Simulation summary

P substituted for Al at the (211) twin boundary of θ-phase CuAl$_2$ (A = 0.74 nm² per solute) was studied in PBEsol (remark: not checked against measurements; the solute relaxes over 1 Å off that site), where its energy change on moving the solute from a substitutional site in bulk CuAl$_2$ to the most stable segregation site equals -0.30 eV.